DFT results

Calculations on Cs2CdCr4O14·2H2O (space group P-1) with DFT (r2SCAN) yield a bulk/shear modulus ratio of 2.70, a longitudinal speed of sound of 3.23 km/s, a transverse elastic wave velocity v_t of 1.61 km/s, a Debye sound velocity v_D of 1.81 km/s, a Θ_D of 215 K and a κ_L,min of 0.57 W/(m·K).
With DFT (r2SCAN), we obtain for Lu2Pd2Pb (space group P4/mbm) a d_NN(Pd–Pd) of 2.78 angstrom, a NN Lu–Pd separation of 2.86 angstrom and a NN Pd–Pb separation of 3.06 angstrom.